{"formula": "a-GaZnO (Ga:Zn = 1:2)", "case": "O atom (bonded to 2 Ga; 3.83 Å from the defect) at an O vacancy holding two H (charge +2; as one H on metal and a hydroxyl; the missing O was bonded to 2 Ga and 1 Zn; nearest metals Ga at 1.8 Å, Ga at 1.9 Å, Zn at 2.3 Å, Zn at 2.7 Å and Zn at 3.6 Å)", "xc": "HSE06 on r2SCAN geometries", "remark": "such values missed their lab check; a learned potential made the glass", "¹⁷O quadrupole coupling constant (C_Q) [MHz]": -5.01}
{"formula": "MgCu4Sn", "sg": "No. 216", "case": "r2SCAN lattice parameters and atomic positions", "xc": "LAK", "Fermi velocity averaged over the Fermi surface [×10⁵ m/s]": 8.53}
{"formula": "InGaZnO4", "sg": "No. 10", "case": "F_{i}–F_{O} complex, Ga and Zn ordered in rows, charge +2, spin 1, on the O site with 2 Ga and 2 Zn at a mean 1.99 Å, about C1 symmetry, nucleus: F with 1 Ga at 1.84 Å, part of the defect, 5.86 Å from the atom with the most spin", "xc": "PBEsol on HSE06 geometries", "remark": "the defect's images may have set the spin's place", "integrated spin magnetization in the atom's Voronoi volume [electrons]": 0.002}
{"formula": "gaseous RuMe(CO)⁺", "case": "triplet, cation of: carbonyl(methyl)ruthenium", "xc": "PBE0-D3(BJ)//ωB97X-D3(BJ)", "remark": "the singlet is spin-contaminated, so the true gap is probably about twice this", "electronic energy of the singlet state with respect to the triplet state [eV]": 0.36}
{"formula": "amorphous In-Ga-Zn-O (In:Ga:Zn = 1:3:6)", "case": "In atom (bonded to 5 O; to 6 O without the defect; 2.43 Å from the defect) at an O vacancy (charge +2; the missing O was bonded to 1 In and 3 Zn; nearest metals Zn at 2.2 Å, In at 2.4 Å, Zn at 2.8 Å, Ga at 3.0 Å and Zn at 3.0 Å)", "xc": "DFT (r2SCAN)", "remark": "not checked against measurements; a learned potential made the glass; without the cell's charged background, about 0.2 eV higher per unit of positive charge; with the core hole its sign may differ", "In 1s XPS binding energy shift (initial-state approximation) referenced to the mean of all In sites in the defect-free film [eV]": 0.21, "change in the atom's initial-state In 1s binding energy on introducing the defect [eV]": 0.22}
{"formula": "hydroxylated α-Al2O3 substrate, (0001) face, bridging OH site density 15.3 nm⁻²", "case": "reaction O-H* + Hf(NEt2)4 → O-Hf(NEt2)3* + HNEt2 (first ligand exchange), surface cell area 1.37 nm²", "xc": "ωB97M-V//r2SCAN+rVV10", "remark": "not checked against measurements; other bonds change too", "overall reaction energy, from separated reactants to separated products [eV]": -1.74}
{"formula": "Sb adatom on free-standing graphene with a tetravacancy (one C and its three nearest neighbours removed)", "xc": "r2SCAN+rVV10", "remark": "this method missed its lab check", "E_sheet + E_free atom − E_sheet+atom at the most stable site [eV]": 2.34, "transition-state energy for penetration relative to the free atom [eV]": -0.45, "energy at the most stable site relative to bulk Sb [eV]": 0.45, "saddle-point energy for Sb permeation through the sheet, relative to bulk Sb [eV]": 2.34, "energy of the most strongly bound site measured from the adatom state on the pristine sheet [eV]": -2.18, "transition-state energy for passing through the sheet, relative to an adatom on the pristine sheet [eV]": -0.29}
{"formula": "dissociation of adsorbed AlH(CH3) into adsorbed AlH and CH3 on the Al-terminated Al3Ti(110) surface", "xc": "rev-vdW-DF2", "remark": "this method puts whole depositions too far uphill", "energy change of the surface reaction, each species adsorbed on its own [eV]": 0.53}